DFT results

[GGA-PBE] α-cristobalite SiO2 [P41212]: energy relative to the C2/c structure = -1.39 meV/atom